Computed values

Crystal & System & Theory & Hirshfeld fragment charge q(OH) [e] & Hirshfeld fragment charge q(CH) [e] & Lowest Hirshfeld charge q(C) among C atoms with no bonded H neighbors [e] & Highest Hirshfeld charge among C atoms not bonded to H [e] & Lowest Hirshfeld (stockholder) charge at any one fluorine centre [e] & Most positive F net atomic charge by Hirshfeld partitioning [e] \\
\hline
gaseous (CF3)2CHOH⁺ & doublet, cation of: hexafluoroisopropanol & ωB97X-D3(BJ) & 0.22 & 0.21 & 0.23 & 0.33 & -0.04 & 0.04 \\